We ran DFT-r2SCAN on LiPrPtSn in Cmc2_1 and found that its formation enthalpy is -0.91 eV per atom.